Crystal, Space group, Functional, Result
orthorhombic Na2LiGaAs2, No. 64, r²SCAN, elastic constant (C11) 66.9 GPa; elastic constant (C12) 18.0 GPa; elastic constant (C13) 28.1 GPa; elastic constant (C22) 67.6 GPa; elastic constant (C23) 20.0 GPa; elastic constant (C33) 68.8 GPa
orthorhombic Bi2GeS4, No. 62, r2SCAN+rVV10, elastic constant (C44) 24.8 GPa; elastic constant (C55) 14.7 GPa; elastic constant (C66) 12.4 GPa
triclinic YVSeS3, No. 2, r2SCAN+rVV10, elastic constant (C45) 0.9 GPa; elastic constant (C46) -2.1 GPa; elastic constant (C56) 0.7 GPa
Ag2CoCr2S6, C2/m, r²SCAN, elastic constant (C46) 0.7 GPa
Mg3Pt12Al, P4/mmm, r²SCAN, elastic constant (C11) 295 GPa; elastic constant (C12) 177 GPa; elastic constant (C13) 174 GPa; elastic constant (C33) 297 GPa; elastic constant (C44) 115 GPa; elastic constant (C66) 115 GPa
orthorhombic LaRhCuAl5, No. 44, r²SCAN, elastic constant (C44) 52.3 GPa; elastic constant (C55) 58.9 GPa; elastic constant (C66) 77.5 GPa
monoclinic YMgRhSi2, No. 12, r²SCAN, elastic constant (C11) 140 GPa; elastic constant (C12) 83.5 GPa; elastic constant (C13) 68.0 GPa; elastic constant (C22) 193 GPa; elastic constant (C23) 55.2 GPa; elastic constant (C33) 174 GPa
orthorhombic La3GeSe2, No. 71, r2SCAN+rVV10, elastic constant (C44) 25.1 GPa; elastic constant (C55) 72.4 GPa; elastic constant (C66) 27.2 GPa
hexagonal Cu6InGe, No. 187, r²SCAN, elastic constant (C11) 182 GPa; elastic constant (C12) 102 GPa; elastic constant (C13) 101 GPa; elastic constant (C33) 225 GPa; elastic constant (C44) 50.6 GPa
tetragonal LaPd12, No. 139, r²SCAN, elastic constant (C11) 241 GPa; elastic constant (C12) 111 GPa; elastic constant (C13) 125 GPa; elastic constant (C33) 213 GPa; elastic constant (C44) 40.7 GPa; elastic constant (C66) 25.8 GPa
tetragonal Ca2CuAu3Al4, No. 115, r²SCAN, elastic constant (C11) 129 GPa; elastic constant (C12) 51.2 GPa; elastic constant (C13) 75.4 GPa; elastic constant (C33) 133 GPa; elastic constant (C66) 26.0 GPa
alpha-diarsenic triselenide, -, r2SCAN+rVV10, elastic constant (C11) 26.8 GPa; elastic constant (C12) 4.0 GPa; elastic constant (C13) 21.8 GPa; elastic constant (C22) 31.0 GPa; elastic constant (C23) 11.1 GPa; elastic constant (C33) 90.8 GPa
GaPSe2S2, C2, r2SCAN+rVV10, elastic constant (C11) 40.5 GPa; elastic constant (C12) 29.4 GPa; elastic constant (C13) 9.9 GPa; elastic constant (C22) 48.9 GPa; elastic constant (C23) 25.7 GPa; elastic constant (C33) 47.5 GPa
orthorhombic barium tartrate, No. 19, r2SCAN+rVV10, elastic constant (C11) 93.8 GPa; elastic constant (C12) 39.4 GPa; elastic constant (C13) 33.0 GPa; elastic constant (C22) 65.2 GPa; elastic constant (C23) 30.7 GPa; elastic constant (C33) 49.5 GPa
tetragonal Y3MgRu2, No. 123, r²SCAN, elastic constant (C11) 154 GPa; elastic constant (C12) 43.3 GPa; elastic constant (C13) 43.6 GPa; elastic constant (C33) 77.8 GPa; elastic constant (C44) 35.2 GPa; elastic constant (C66) 24.6 GPa
monoclinic V4Rh3Pt2, No. 12, r²SCAN, elastic constant (C11) 373 GPa; elastic constant (C12) 185 GPa; elastic constant (C13) 146 GPa; elastic constant (C22) 301 GPa; elastic constant (C23) 176 GPa; elastic constant (C33) 349 GPa
hexagonal Ca2Mg12Pd7, No. 174, r²SCAN, elastic constant (C11) 90.4 GPa; elastic constant (C12) 50.5 GPa; elastic constant (C13) 55.0 GPa; elastic constant (C33) 72.7 GPa; elastic constant (C44) 32.0 GPa
ZnGa2Te3S, P1, r2SCAN+rVV10, elastic constant (C44) 34.1 GPa; elastic constant (C55) 34.2 GPa; elastic constant (C66) 33.5 GPa; elastic constant (C14) 0.6 GPa; elastic constant (C15) -6.8 GPa; elastic constant (C16) 5.2 GPa
La2Cu2Al, Immm, r²SCAN, elastic constant (C44) 15.7 GPa; elastic constant (C55) 16.8 GPa; elastic constant (C66) 31.0 GPa
hexagonal CaIr3Si2, No. 191, r²SCAN, elastic constant (C11) 323 GPa; elastic constant (C12) 86.0 GPa; elastic constant (C13) 155 GPa; elastic constant (C33) 376 GPa; elastic constant (C44) 109 GPa
Ba3Pt4Sb4, Immm, r2SCAN+rVV10, elastic constant (C11) 151 GPa; elastic constant (C12) 49.1 GPa; elastic constant (C13) 66.4 GPa; elastic constant (C22) 103 GPa; elastic constant (C23) 52.1 GPa; elastic constant (C33) 137 GPa
monoclinic KEuW2O8, No. 15, r²SCAN, elastic constant (C44) 54.5 GPa; elastic constant (C55) 50.1 GPa; elastic constant (C66) 42.9 GPa; elastic constant (C15) -1.6 GPa; elastic constant (C25) 10.8 GPa; elastic constant (C35) 21.2 GPa
monoclinic CaSn3S4, No. 6, r2SCAN+rVV10, elastic constant (C44) 10.2 GPa; elastic constant (C55) 10.9 GPa; elastic constant (C66) 49.8 GPa; elastic constant (C15) -0.8 GPa; elastic constant (C25) 2.0 GPa; elastic constant (C35) 5.7 GPa
Sc2PtGe, P21/m, r²SCAN, elastic constant (C44) 74.6 GPa; elastic constant (C55) 47.7 GPa; elastic constant (C66) 82.0 GPa; elastic constant (C15) 21.8 GPa; elastic constant (C25) 1.9 GPa; elastic constant (C35) -1.9 GPa